Calculated properties

An O atom (bonded to 2 In and 2 Zn; 3.43 Å from the defect) at interstitial H (charge +1; as a hydroxyl; nearest metals Zn at 2.5 Å, Zn at 2.6 Å, Zn at 2.6 Å, In at 2.7 Å and In at 3.2 Å) in a-InGaZnO4 (low density, 5.24 g/cc) was studied in DFT (r2SCAN) (remark: not checked against measurements; a learned potential made the glass; includes a lasting rearrangement of the glass; without the cell's charged background, about 0.2 eV higher per unit of positive charge; with the core hole its sign may differ), where its O 1s BE shift (initial state only) vs. mean O BE of the defect-free film equals 0.43 eV and its initial-state O 1s core-level binding energy shift relative to the same atom in the defect-free structure equals 0.11 eV.